TASK gives an ordinary Si–Si bond with additional Cl in the vicinity of the interface of SiO₂ with (001) silicon (model 2) (depth in Si = 1.9 Å, relative to interface 1) (remark: one site in one model; shallow levels aren't counted; the passivant doesn't stay bonded at the defect; the defect moves or rebonds away from this site; includes a wider rearrangement of the stack) a thermodynamically stable charge state with the Fermi level at the Si valence band maximum of 1 e and a defect charge state with the Fermi level at the Si conduction band edge of -1 e.
hybrid DFT (HSE06) gives Si dangling-bond defect of the Si_2O≡Si type near the interface of HfO₂ on Si(001) (0.5 Å deep in Si, interface 1, top HfO₂/Si(001) interface) (remark: one site in one model; shallow levels aren't counted) a thermodynamically stable charge state with the Fermi level at the Si valence band maximum of 1 e and a defect charge state with the Fermi level at the Si conduction band edge of -1 e.
HISS gives a •N=Si2 center near the interface of Si₃N₄ on Si(001) (depth in Si = 0.1 Å, relative to interface 2) (remark: one site in one model; shallow levels aren't counted) a thermodynamically stable charge state with the Fermi level at the Si valence band maximum of 0.00 e and a defect charge state with the Fermi level at the Si conduction band edge of -1 e.
hybrid DFT (HSE06) gives an O vacancy near the interface of HfO₂ on SiO₂ on Si(110) (site bound to 3 Hf in a-HfO₂, 1.5 Å away from interface 2, the first between SiO₂ and HfO₂) (remark: one site in one model; shallow levels aren't counted; a lower structure may be missing) a thermodynamically stable charge state with the Fermi level at the Si valence band maximum of 2 e and a defect charge state with the Fermi level at the Si conduction band edge of 0.00 e.